Simulation summary

GGA-PBEsol run on Li2In3Ge3 [P63cm] finished: density = 5.35 g/cc, decomposition energy ΔEd (compound minus competing phases) = 78 meV/atom, total DOS at the Fermi energy = 0.26 per eV per atom
r²SCAN run on Cu4MgNb2Te8 [C2] finished: density = 5.49 g/cc, decomposition energy ΔEd (compound minus competing phases) = 65 meV/atom, atomization energy per atom = 3.62 eV atom⁻¹